First-principles data

When Ga_As near the Al<sub>2</sub>O<sub>3</sub>/As-terminated GaAs(001) interface (1.5 Å into the GaAs from interface 2, the lower As-terminated (001) face of GaAs against Al2O3, at a site bonded to 1 Al + 1 As + 2 Ga) is calculated with r2SCAN (remark: one site in one model; a metastable level in HSE06; includes a wider rearrangement of the stack; not converged with the cell's size; the same calculation in HSE06 missed its lab check), the E(+2/+1) − E<sub>V</sub>, with E<sub>V</sub> of GaAs is 0.00 eV and the E(+1/0) − E<sub>V</sub>, with E<sub>V</sub> of GaAs is 0.15 eV.